Simulation summary

* monoclinic InBi2Se4Cl (C2/m), neutral Se vacancy (V(Se)) (next to 2 Bi and 1 In), 24-atom host supercell: DD-RSH-CAM (remark: doubtful) calculated maximum gap around the Fermi energy 1.250 eV, calculated gap between the highest occupied and lowest unoccupied levels 1.250 eV
* (100) orthorhombic Pt2FeV surface (Pmmn), 4.3 Å thin film: PBEsol (remark: doubtful) average nearest-neighbor distance 2.513 Å, slab thickness between the outermost nuclei 2.220 Å, shortest nearest-neighbor distance 2.508 Å
* trigonal Pt2ZrSe4Te2 (P3m1): rVV10 average DOS within approximately ±0.4 eV of the Fermi level 0.297 states/eV per atom
* GeAs2Te4 (R-3m), sheet, 1 layer: r²SCAN hole effective mass (harmonic mean over directions) 0.277 m₀
* tetragonal GaZnCu2Te4 (I-42m), neutral Cu vacancy (V(Cu)), 32-atom host supercell: r²SCAN average DOS within approximately ±0.4 eV of the Fermi level 0.506 states/eV per atom
* orthorhombic magnesium silicon nitride (Pna2_1), Sb atom occupying a Mg lattice site (Sb(Mg)), 25% Sb doping: LDA (remark: doubtful: the moment doesn't fit the electron count, so bands are partly filled on this k-mesh) total spin moment ms of the cell 0.879 μ_B, largest atomic spin magnetic moment 0.576 μ_B
* (110) monoclinic AgP3O8 surface (C2/m), 12.3 Å thin film: HSE06 IP 7.55 eV
* osbornite (titanium mononitride), Y atom occupying a Ti lattice site (Y(Ti)), 1-in-16 replacement: OFR2 average DOS within approximately ±0.4 eV of the Fermi level 0.394 states/eV per atom
* trigonal Ag7Pd2 (P-31m): LDA (remark: doubtful) average DOS within approximately ±0.2 eV of the Fermi level 0.346 states/eV per atom
* tetragonal CeTeF (P4/nmm): SevenNet-0 (machine-learned potential) average volume per atom 23.3 Å³ per atom
* (100) tetragonal TaYGe surface (P4/nmm), 6.0 Å thin film: PBEsol surface energy γ 2.02 J/m²
* carbon nitride imide (HC2N3), neutral interstitial N (N(i)), 48-atom host supercell: HSE06 greatest distance moved by any host atom 0.803 Å
* triclinic GaSeTe (P1): r²SCAN hole effective mass (harmonic mean over directions) 0.356 m₀
* monoclinic ordered Ge0.5Si6.5C (Cm), neutral C-on-Si antisite (C(Si)) (site 6 of 10), 32-atom supercell, referenced to the pure elements: PBEsol defect formation energy 1.08 eV
* monoclinic RuMnP4 (P2/m): PBEsol+SOC average DOS within approximately ±0.4 eV of the Fermi level 0.392 states/eV per atom, largest atomic spin magnetic moment 1.018 μ_B, maximum on-site orbital magnetic moment (absolute value) 0.020 μ_B
* monoclinic Pb2SrTe3 (C2/m): PBEsol average volume per atom 34.4 Å³ per atom
* (110) monoclinic NiCo2Ru2Si10 surface (C2/m), 9.1 Å thin film: rMS-RPBEl work function 4.72 eV
* monoclinic Bi6Sn3Ce2La (C2/m): r²SCAN E_form -0.50 eV per atom
* tetragonal Al5CoHf (P4/mmm), neutral Al-on-Hf antisite (Al(Hf)), 28-atom host supercell: r²SCAN average DOS within approximately ±0.4 eV of the Fermi level 0.347 states/eV per atom
* (100) orthorhombic Rh5Ge3 surface (Pbam), 13.5 Å thin film: PBEsol surface energy γ 1.74 J/m²
* trigonal IrNaS2 (P-3m1): vdW-DF3-opt2 Debye temperature ΘD from the average sound velocity 321.1 K
* (110) tetragonal Al2NiNb surface (P4/mmm), 6.0 Å thin film: PBEsol surface energy γ 2.03 J/m²
* cubic AgY2Mg (Fm-3m), neutral Ag vacancy (V(Ag)), 32-atom host supercell: r²SCAN average DOS within approximately ±0.4 eV of the Fermi level 0.961 states/eV per atom
* InCuAgHf, (110)-oriented film, t ≈ 14 Å, outermost Ag atoms replaced with Au: TM average DOS within approximately ±0.2 eV of the Fermi level 0.421 states/eV per atom
* Ta2WMn (Pmma), (100) surface, 8.9 Å film: r²SCAN work function 4.72 eV
* Rh3Ga (Pm-3m): PBEsol average DOS within approximately ±0.2 eV of the Fermi level 1.133 states/eV per atom, average electron speed at the Fermi level 2.975 10⁵ m/s
* 6H-silicon carbide (P6_3mc): r²SCAN lattice parameter a 3.079 Å, cell parameter along the c axis 15.11 Å; vs measured: a = 3.082, c = 15.112 Å (α)
* monoclinic AlGa3N2As2 (Pm), neutral Al-on-As antisite (Al(As)) (next to 4 Ga), 32-atom host supercell: r²SCAN average DOS within approximately ±0.4 eV of the Fermi level 0.086 states/eV per atom
* tolovkite (IrSbS), F atom occupying a S lattice site (F(S)), 1-in-8 replacement: DSH (remark: doubtful) calculated maximum gap around the Fermi energy 0.721 eV, total spin moment ms of the cell 0.250 μ_B, largest atomic spin magnetic moment 0.070 μ_B
* (11-20) rhombohedral ordered GeS0.5Te0.5 surface (R3m), 6.0 Å thin film: MACE-MPA-0 (machine-learned potential) surface energy γ 0.29 J/m²
* trigonal NaKPH (P3m1): TM CBM effective mass 0.27 m₀
* Ba2WAlO6 (Fm-3m), Zn substituting for Al, 1 in 4: r²SCAN lattice parameter a 7.979 Å, average bond length at the dopant site (6 nearest neighbors) 2.099 Å, volumetric strain based on volume per atom 1.960 %